Calculated properties

K2InH5 (space group P4/mmm); HISS; Debye characteristic temperature from elastic data: 265.6 K
LaKTe2 (space group R3m, no. 160); DFT-PBEsol; hole effective mass (harmonic mean over directions): 0.567 m_0; arithmetic mean of the Voigt and Reuss shear moduli: 13.77 GPa; modulus of elasticity (Hill average): 35.16 GPa; second-order elastic constant C11: 47.54 GPa; second-order elastic constant C12: 18.19 GPa